Calculated properties

Within ωB97M-V/SMD//B3LYP-D4, B-N bond hydrolysis (aq) of the BN cluster model B(NH2)(OH)-NHB(NH2)2 (in neat water with 3 additional explicit waters, associative route) (remark: this method missed its lab check) is found to have a gas-phase electronic contribution to ΔG‡ at 25 °C of 27.7 kJ/mol, a continuum solvation contribution to the Gibbs energy of activation at 25 °C of 6.0 kJ/mol, a vibrational zero-point term in the activation Gibbs energy at T = 25 °C of 1.6 kJ/mol, a thermal enthalpy contribution to the Gibbs free energy of activation at 25 °C of -6.4 kJ/mol and an activation entropy term −TΔS‡ at 25 °C of 56.9 kJ/mol.
Within r2SCAN ΔSCF on r2SCAN+rVV10 geometries, a C atom (bonded to 2 H, C and Zn; C-C 1.53 Å, C-Zn 1.96 Å) of intact adsorbed ZnEt2 on fluorinated m-HfO2(-111) at a coverage of 18.3 F atoms nm⁻² (0.76 nm⁻² coverage) (remark: not checked against measurements; the surface is metastable, as it has a lower form; a bond of the surface opens) is found to have a core-level C 1s binding-energy shift relative to C bonded to 2 H, C and Zn in gaseous ZnEt2 of 0.18 eV, an initial-state contribution to the C 1s core-level shift relative to C bonded to 2 H, C and Zn in gas-phase ZnEt2 of 1.46 eV and a final-state (screening) part of the C 1s shift (relative to C bonded to 2 H, C and Zn in gaseous ZnEt2) of -1.28 eV.
Within PBEsol, atomic phosphorus adsorbed on the (0001) surface of ruthenium (space group P63/mmc) (unreconstructed vicinal (01-19), alternating A and B steps, mean terrace width 10.5 Å, P at the A step (close-packed, square microfacet), one per 8.1 Å of step, bonded to 2 step-foot, 2 step-edge and 1 terrace Ru) is found to have a vertical distance above the unrelaxed step edge of -0.35 Å, a lateral distance from the unrelaxed step edge (positive towards the lower terrace) of 2.02 Å and a minimum P-Ru distance of 2.34 Å.
An indium-on-phosphorus antisite defect in indium phosphide (total spin moment of 1 μB in the -1 charge state and 0 μB in the -2 charge state) was studied in r2SCAN (remark: one charge would lose its carrier to a band; such energies were too low in their lab check), where its vertical optical ionization energy, electron to the conduction band, initial charge state -2 equals 0.16 eV and its vertical emission energy for radiative hole capture at charge state -2 equals 0.87 eV.
Within LAK on r2SCAN geometries, an O atom (bonded to 3 In and 1 Zn; 3.10 Å from the defect) at an O vacancy (charge +2; the missing O was bonded to 2 In and 1 Zn; nearest metals Zn at 1.9 Å, In at 2.2 Å, In at 2.3 Å, In at 3.2 Å and In at 3.5 Å) in amorphous oxide with a metal composition of In:Ga:Zn = 10:1:1 (remark: such values missed their lab check; a learned potential made the glass) is found to have a ¹⁷O quadrupole coupling C_Q (eQV_zz/h) of 2.65 MHz.
Within HSE06 (relaxed in HSE06), interstitial O in amorphous InGaZnO4 (remark: a learned potential made the glass; not checked against measurements; it may sooner change its charge at some sites; a lower hop is often missed) is found to have a standard deviation over sites of the lowest single-hop barrier (charge -2, the spare oxide ion moves on) of 0.31 eV.
An aluminum vacancy defect in aluminum arsenide (total magnetization (μB): 2 for q = +1, 3 for q = 0, metastable minimum for q = +1) was studied in HISS (remark: the same atoms are lower as another defect; may be a broken-symmetry spin state; the spin is unsure; such values missed their lab check), where its emission bandwidth at 0 K for electron capture by a center of charge +1 equals 0.15 eV.
Within LDA, Si+Ce co-substituted ZrO2 with the tetragonal P42/nmc structure (cation-site fractions: 3.12% Si, 3.12% Ce) (cell and ions relaxed to zero stress, single Zr30SiCeO64 SQS cell) (remark: not checked against measurements) is found to have a shortest axis of the pseudocubic unit cell of 5.046 Å, a length of the middle pseudocubic axis of 5.047 Å and a length of the longest pseudocubic cell edge of 5.075 Å.
the reaction AlH(dmap)* → Al(dmap)* + H* on Al/Cu-terminated η2-CuAl(001) (axes b < c < a) (dmap: 1-dimethylamino-2-propoxide) was studied in harmonic transition-state theory on optB88-vdW//rev-vdW-DF2 (remark: the same calculation in rev-vdW-DF2 missed its lab check on barriers), where its base-10 logarithm of the forward reaction rate constant in s⁻¹ at 200 °C equals 5.9, its base-10 logarithm of the forward reaction rate constant in s⁻¹ at 300 °C equals 7.2, its base-10 logarithm of the forward reaction rate constant in s⁻¹ at 400 °C equals 8.1 and its log10 of the site-normalized backward rate constant in s⁻¹ at unit coverages, 300 °C equals 9.1.
Within a mean-field microkinetic model on rev-vdW-DF2 (worse than guessing on published processes), thermal ALD of Ni on Ni(111) from NiCl2, then chd (doses: 10 Pa for 2 s then 100 Pa for 10 s, with 5 s purges, chd: 1,3-cyclohexadiene) (remark: this model missed its lab check; growth may be false or begin too cold, as the functionals may put it too far downhill; whether it grows is reversed if a metal atom can join or leave the film with one halogen; self-limited growth, with solid C favoured) is found to have a net GPC (Ni, 300 °C) of 0.49 atoms/nm².
Within PBEsol ΔSCF on r2SCAN+rVV10 geometries, a C atom (bonded to 3 H and Si; one of 2 alike) of intact adsorbed SiMe2(NMe2)2 on bare hexagonal La2O3(0001) (coverage 0.83 per nm²) (remark: not checked against measurements; a little less sure, as it converged slowly) is found to have a ΔBE(C 1s) relative to C bonded to 3 H and 1 Si in Me2Si(NMe2)2(g) of -1.41 eV.
An ordered monolayer of the phosphonic acid C18H39O3P (R-PO(OH)2 → RPO3H* + ½ H2, R = octadecyl) on bare (111)-oriented iridium surface was studied in rev-vdW-DF2 (remark: this kind of calculation missed its lab check; at one density or more, a proton has passed between the heads, so the equation gives their average form), where its grafting density σ with minimum energy per molecule (σ = 3.93, 4.49 or 5.24) equals 3.93 molecules/nm².